When UBiBaKO7 (Imma) (temperature: 300) is calculated with r2SCAN, the phonon thermal conductivity κ_ph in the direction where it is highest, from the Boltzmann equation with r2SCAN at room temperature is 1.97 W m-1 K-1, the r2SCAN-BTE orientationally averaged lattice thermal conductivity at room temperature in the isotopically pure limit is 1.64 W m-1 K-1, the 4-phonon to total scattering rate ratio for heat-carrying modes (phonon BTE, r2SCAN, 300 K) is 12.9 %, the κ-weighted median phonon MFP (r2SCAN, BTE, 300 K) is 8.6 nm, the lattice thermal conductivity along the a axis at room temperature from the Boltzmann transport equation with r2SCAN is 1.60 W m-1 K-1 and the b-axis lattice thermal conductivity at room temperature from the Boltzmann transport equation with r2SCAN is 1.97 W m-1 K-1.

When MoW3Hg2Se6S2 (P-3m1) (temperature: 300) is calculated with r2SCAN+rVV10, the phonon thermal conductivity κ_ph in the direction where it is highest, from the Boltzmann equation with r2SCAN at room temperature is 11.36 W m-1 K-1, the r2SCAN-BTE orientationally averaged lattice thermal conductivity at room temperature in the isotopically pure limit is 8.13 W m-1 K-1, the 4-phonon to total scattering rate ratio for heat-carrying modes (phonon BTE, r2SCAN, 300 K) is 13.0 % and the κ-weighted median phonon MFP (r2SCAN, BTE, 300 K) is 51.7 nm.